DFT results

Calculations on Li4La4SiGe3 (C2) with r²SCAN (remark: without LO-TO splitting) yield a highest zone-center phonon of 481 cm⁻¹. Calculations on lutetium osmium germanide (LuOs2Ge2) (I4/mmm) with GGA-PBEsol (remark: without LO-TO splitting) yield a highest zone-center phonon of 295 cm⁻¹. With HISS, we obtain for Co4ZnGa3 (P4/mmm) (remark: without LO-TO splitting) a highest zone-center phonon of 292 cm⁻¹. With rVV10, we obtain for SiHBr3 (P63) (external pressure of 2 GPa) (remark: without LO-TO splitting) a highest zone-center phonon of 2271 cm⁻¹. With GGA-PBEsol, we obtain for Tl2PdIr2FeTi2 (P-4m2) (remark: without LO-TO splitting) a highest zone-center phonon of 253 cm⁻¹. With SevenNet-l3i5 (machine-learned potential), we obtain for Ca2PbNP (P4/mmm) (remark: without LO-TO splitting) a highest zone-center phonon of 408 cm⁻¹. With GGA-PBEsol, we obtain for gallium aluminum phosphide (GaAl2P3) (P3m1) (remark: without LO-TO splitting) a highest zone-center phonon of 441 cm⁻¹. With GGA-PBEsol, we obtain for intermetallic Zr3Ir (Pm-3n) (remark: without LO-TO splitting) a highest zone-center phonon of 255 cm⁻¹. With r²SCAN, we obtain for iron manganese boride (Fe2MnB2) (P4/mbm) (remark: doubtful; without LO-TO splitting) a highest zone-center phonon of 735 cm⁻¹. With rVV10, we obtain for C2H9N4O4As (Cc) (at 1 GPa) (remark: without LO-TO splitting) a highest zone-center phonon of 3414 cm⁻¹. With MACE-MPA-0+D3(BJ) (machine-learned potential), we obtain for magnesium silver aluminum selenide (Mg2AgAlSe4) (I-42m) (remark: without LO-TO splitting) a highest zone-center phonon of 348 cm⁻¹. Calculations on zinc manganese germanide (ZnMnGe) (P4/nmm) with r²SCAN (remark: not the ground state; doubtful; without LO-TO splitting) yield a highest zone-center phonon of 253 cm⁻¹. With SevenNet-0 (machine-learned potential), we obtain for cobalt platinum nickel silicide (CoPt4Ni3Si4) (Pm) (remark: without LO-TO splitting) a highest zone-center phonon of 419 cm⁻¹. Calculations on potassium chromium selenide (K2CrSe2) (Ibam) with PET-OMat-S (machine-learned potential) (remark: not the ground state; without LO-TO splitting) yield a highest zone-center phonon of 215 cm⁻¹. Calculations on K2Ba2SbBi (P4mm) with PET-OMAD-S (machine-learned potential) (remark: without LO-TO splitting) yield a highest zone-center phonon of 117 cm⁻¹. Calculations on PtNi5Si6 (Pmm2) with GGA-PBEsol (remark: without LO-TO splitting) yield a highest zone-center phonon of 423 cm⁻¹.